{"compound": "LiPd2ScTe2", "space_group": "I-42d", "method": "r2SCAN+rVV10", "shear modulus [GPa]": 32, "Young's modulus [GPa]": 84}
{"compound": "Bi6VO12(10-11) slab", "space_group": "R-3", "method": "r²SCAN", "surface energy [J/m²]": 0.1}
{"compound": "TaSe3", "space_group": "P21/m", "method": "r2SCAN+rVV10", "shear modulus [GPa]": 27, "Young's modulus [GPa]": 69}
{"compound": "CsSeH", "space_group": "Cmc21", "system": "(010) surface", "method": "HSE06, as a correction to r2SCAN", "electron affinity by HSE06 [eV]": 0.98, "ionisation energy by HSE06 at the most stable face [eV]": 4.74}
{"compound": "KY4Ge5(010) slab", "space_group": "Cmcm", "method": "r²SCAN", "surface energy [J/m²]": 0.1}
{"compound": "Sr13Bi6O4", "space_group": "P4/mmm", "method": "r²SCAN", "net moment [μB per atom]": 0.0}
{"compound": "Zn4Fe2O7", "space_group": "P21/m", "method": "a learned potential, on slabs that it relaxed and DFT didn't", "mean surface energy of the equilibrium shape, from slabs that a learned potential relaxed and DFT didn't [J/m²]": 0.39, "share of the equilibrium shape on its main form of face, from slabs that a learned potential relaxed and DFT didn't [%]": 27, "flatness of the equilibrium shape, from slabs that a learned potential relaxed and DFT didn't": 1.04, "elongation of the equilibrium shape, from slabs that a learned potential relaxed and DFT didn't": 2.49, "sphericity of the equilibrium shape, from slabs that a learned potential relaxed and DFT didn't": 0.81}
{"compound": "Cs2LiAlAsP", "space_group": "Cmce", "method": "r2SCAN+rVV10", "volume [Å³ per atom]": 27}
{"compound": "K2Ba2ZrTiTa2O12", "space_group": "R-3m", "method": "r²SCAN", "density [g/cm³]": 6.55, "energy above competing phases [meV/atom]": 11, "cohesive energy [eV/atom]": 6.52}
{"compound": "Tl2YSb4O12Cl", "space_group": "Cm", "method": "r2SCAN+rVV10", "net moment [μB per atom]": 0.0}
{"compound": "MgGa3As3Te", "space_group": "R3m", "method": "HSE", "computed least direct gap [eV]": 1.13, "computed band gap with spin-orbit coupling [eV]": 0.96}
{"compound": "Ge(SO4)(SeO3)", "space_group": "P-3", "method": "r2SCAN+rVV10", "bulk modulus [GPa]": 39}
{"compound": "ZnInGaSnN4", "space_group": "I-4", "method": "r²SCAN", "net moment [μB per atom]": 0.0}
{"compound": "PtTiS4", "space_group": "P2/m", "method": "r2SCAN+rVV10", "density [g/cm³]": 5.32, "energy above competing phases [meV/atom]": 79, "cohesive energy [eV/atom]": 4.77}
{"compound": "SrCaHf2O6", "space_group": "R3", "method": "a fit to the RPA's screening (on r2SCAN's bands)", "inverse range of the screening [Å⁻¹]": 1.45}
{"compound": "LiTi3O4", "space_group": "Amm2", "method": "r²SCAN", "density [g/cm³]": 4.84, "energy above competing phases [meV/atom]": 74, "cohesive energy [eV/atom]": 6.14, "states at Fermi level [per eV per atom]": 0.22}
{"compound": "BeSiAs2", "space_group": "Pna21", "method": "r2SCANh", "net moment [μB per atom]": 0.0}
{"compound": "Li6Zn3Ga2WS12(102) slab", "space_group": "P222", "method": "r²SCAN", "remark": "perhaps lowered by a distortion", "surface energy [J/m²]": 0.4}
{"compound": "Si2OTeF4", "space_group": "Cmcm", "method": "r2SCAN+rVV10", "bulk modulus [GPa]": 18}
{"compound": "ScHf5O11(OH)", "space_group": "P21/c", "method": "r²SCAN", "shear modulus [GPa]": 97, "Young's modulus [GPa]": 247}
{"compound": "GdBi31O16Se31S", "space_group": "P4mm", "method": "r2SCAN+rVV10", "remark": "the magnetic order is undecided", "net moment [μB per atom]": 0.1}
{"compound": "Sc2HfO5", "space_group": "Cmcm", "method": "r²SCAN", "energy of formation [eV per atom]": -3.8}
{"compound": "Ni26Bi15S16", "space_group": "Pm", "method": "r2SCAN+rVV10", "computed band gap [eV]": 0.0}
{"compound": "Cs2AgYBr4Cl2(110) slab", "space_group": "I4/mmm", "method": "r2SCAN+rVV10", "surface energy [J/m²]": 0.3}
{"compound": "Ca3Al2Hf2SiO12", "space_group": "I-42d", "method": "r²SCAN", "density [g/cm³]": 5.20, "energy above competing phases [meV/atom]": -17, "cohesive energy [eV/atom]": 6.75}
{"compound": "GeTe3O8", "space_group": "Ia-3", "method": "HSE", "energy of formation [eV per atom]": -1.1}
{"compound": "HgZnGe2P4(211) slab", "space_group": "I-42m", "method": "r²SCAN", "surface energy [J/m²]": 0.7}
{"compound": "AlTaO4", "space_group": "P2/c", "method": "r²SCAN", "density [g/cm³]": 7.50, "energy above competing phases [meV/atom]": 9, "cohesive energy [eV/atom]": 7.00, "experiment": "AlTaO4 (alumotantite, Pbcn): density 7.47 g/cm³"}
{"compound": "NaSc6N2", "space_group": "P-3m1", "method": "r²SCAN", "density [g/cm³]": 3.04, "energy above competing phases [meV/atom]": 58, "cohesive energy [eV/atom]": 4.79, "states at Fermi level [per eV per atom]": 0.46}
{"compound": "CuIr24O52", "space_group": "C2/m", "method": "r²SCAN", "bulk modulus [GPa]": 140}
{"compound": "TiSi2O6", "space_group": "C2/c", "method": "QSGW", "least direct gap by QSGW [eV]": 7.71}
{"compound": "InNbO3", "space_group": "R3m", "method": "HSE", "computed band gap [eV]": 1.3}